Calculated properties

- bilayer of GaSe-type Ga2SeTe (Se-Ga-Ga-Te from the bottom) with its upper layer shifted 5/6 of the cell's long diagonal from AbbA AbbA stacking, sites lettered from the bottom, anions in capitals, AbbA BccB is at 1/3: r2SCAN+rVV10 (remark: not checked against measurements) relative energy with respect to AbbA BccB stacking 49.26 meV per unit cell, vertical distance between the nearest atomic planes of adjacent layers 3.827 Å, dipole potential step (upper vacuum relative to lower vacuum) 706.9 mV